[r2SCAN with HSE06 band edges] α-Ga2O3(0001) covered by Co (remark: this method failed its lab check): electron barrier = 1.50 eV, hole barrier = 3.12 eV
[r2SCAN+rVV10 with HSE06 band edges] Fm-3m VN(100)/R-3m NaTlO2(10-14) (remark: this method failed a lab check: a barrier's change between two metals on one substrate): electron barrier = -0.50 eV, hole barrier = 2.33 eV
[r2SCAN with HSE06 band edges] 3C-SiC(001) covered by NbO (remark: this method failed its lab check): electron barrier = -0.25 eV, hole barrier = 2.47 eV
[r2SCAN with HSE06 band edges] GaN(10-10) covered by MoNi3 (remark: this method failed its lab check): electron barrier = 0.84 eV, hole barrier = 2.31 eV
[r2SCAN+rVV10 with HSE06 band edges] Pd(111) on ZnF2(100) (rutile structure): electron barrier = 2.05 eV
[r2SCAN with hybrid band edges] amorphous Al0.7Ta0.3O1.54N0.17 on GaN (remark: a learned potential made the glass; this method failed a lab check: barrier for electrons): electron barrier = 1.836 eV
[r2SCAN] N in place of Ge or Si at the interface of PtSi(110) on Si0.5Ge0.5(111), 1.25×10¹⁴ per cm² (remark: another sort of site lies lower; the Fermi level reaches a band edge; an idealized interface; this method failed its lab check): electron barrier = 0.65 eV, hole barrier = -0.06 eV
[r2SCAN with hybrid band edges] monolayer WSe2–amorphous Ga0.6Zr0.4O1.46N0.16 interface (remark: a learned potential made the glass; this method failed its lab check): electron barrier = 0.635 eV, hole barrier = 2.481 eV
[r2SCAN+rVV10 with HSE06 band edges] I4/mmm TiH2(101)/R-3m RbDyS2(0001) (remark: this method failed a lab check: a barrier's change between two metals on one substrate; 4f levels left out): electron barrier = 2.85 eV, hole barrier = 0.29 eV
[r2SCAN+rVV10 with HSE06 band edges] Pb(001) on SnO(001) (litharge structure): electron barrier = -0.16 eV
[r2SCAN with hybrid band edges] GaN–amorphous Ti0.8La0.2O1.9 interface (remark: a learned potential made the glass; this method failed a lab check: barrier for electrons): electron barrier = 0.957 eV
[r2SCAN+rVV10 with HSE06 band edges] Fm-3m VH2(110)/P63/m AcBr3(10-11) (remark: this method failed a lab check: a barrier's change between two metals on one substrate): electron barrier = 1.77 eV, hole barrier = 3.16 eV
[r2SCAN+rVV10 with HSE06 band edges] P63/mmc Cr2AlC(0001)/Fm-3m KF(100) (remark: this method failed a lab check: a barrier's change between two metals on one substrate): electron barrier = 3.30 eV, hole barrier = 5.10 eV
[r2SCAN+rVV10 with HSE06 band edges] P63/mmc Cr2AlC(0001)/P63/mmc InSe(0001) (remark: this method failed a lab check: a barrier's change between two metals on one substrate): electron barrier = 0.77 eV, hole barrier = 0.35 eV
[r2SCAN+rVV10 with HSE06 band edges] P6/mmm LaCu2(10-10)/F-43m InSb(110) (remark: this method failed a lab check: a barrier's change between two metals on one substrate): electron barrier = -0.24 eV, hole barrier = 0.33 eV
[r2SCAN+rVV10 with HSE06 band edges] Pnma Pt2Ge3(100)/P63mc CdS(10-10) (remark: this method failed a lab check: a barrier's change between two metals on one substrate): electron barrier = 0.22 eV, hole barrier = 1.98 eV